| Formula | System | Theory | Remark | 0 K thermochemical limit for the reaction [eV] |
|---|---|---|---|---|
| ionizing electron–Mn(NH₂)(CO)₃ collision producing Mn(CO)₃ + NH₂⁺ + 2e in the gas phase | - | ωB97M-V//ωB97X-D3(BJ) | not checked against measurements; unsure, as CCSD(T) disagrees; the double hybrid and the other functionals disagree | 14.39 |
| gas-phase dissociative ionization e⁻ + Se(NEt2)(OH) → Se(OH) + NEt2⁺ (rearranged) + 2 e⁻ | - | PBE0-D3(BJ)//ωB97X-D3(BJ) | not checked against measurements | 7.32 |
| the gas-phase ion-pair formation e⁻ + La(OEt)3 → La(OEt)2⁺ + OEt⁻ + e⁻ | - | ωB97M-V//ωB97X-D3(BJ) | not checked against measurements | 7.75 |
| the gas-phase dissociative ionization e⁻ + MoCl4(thf)2 → MoCl3(thf)2 + Cl⁺ + 2 e⁻ | thf: tetrahydrofuran | ωB97M-V//ωB97X-D3(BJ) | not checked against measurements | 15.82 |
| HfCl₃⁺ channel of electron-impact ionization of gaseous Hf(CHMe2)Cl₃, with loss of a neutral isopropyl radical and 2 e⁻ outgoing | - | CCSD(T)//ωB97X-D3(BJ) | not checked against measurements | 10.85 |
| the gas-phase dissociative electron attachment e⁻ + InH(NMe2)2 → InH(NMe2)⁻ + NMe2 | - | CCSD(T)//ωB97X-D3(BJ) | not checked against measurements | 0.89 |
| gas-phase dissociative ionization e⁻ + Sb(OH)(OiPr)2 → Sb(OiPr)2⁺ + OH + 2 e⁻ | - | PBE0-D3(BJ)//ωB97X-D3(BJ) | not checked against measurements | 10.39 |
| gas-phase dissociative ionization Mn(OH)(Me-amd) + e⁻ → Mn(OH)⁺ + Me-amd + 2 e⁻ | Me-amd: N,N'-dimethylacetamidinato | ωB97M-V//ωB97X-D3(BJ) | not checked against measurements | 11.25 |